We ran r²SCAN on Zn3Al [P-6m2] and found that its computed Eg is 0.00 eV.

When Sc2MgO4 [#227] is calculated with HSE06, the computed Eg is 5.73 eV.